When GeIn in Pm$\bar{3}$m, No. 221 is calculated with PBE (remark: without LO-TO splitting), the highest optical phonon frequency at Γ is 92 cm-1.

We ran PBEsol on M'-YTaO4 in P2/c and found that its total energy with respect to the P$\bar{4}$m2 structure is -203.6 meV atom⁻¹.

When BaGeK$_2$O$_4$ in I$\bar{4}$, No. 82 is calculated with PBEsol, the polycrystalline shear modulus in the Voigt-Reuss-Hill approximation is 6.91 GPa, the Hill-averaged Young's modulus is 19.60 GPa, the VRH Poisson's ratio is 0.418, the v$_L$ (polycrystal) is 3.663 km s⁻¹ and the polycrystalline shear wave velocity is 1.372 km s⁻¹.

When tungsten diarsenide (WAs$_2$) in C2/m, No. 12 (keeping the NbAs$_2$ lattice) is calculated with r2SCAN, the D(E) averaged from about 0.2 eV below to about 0.2 eV above E$_F$ is 0.430 states/eV per atom.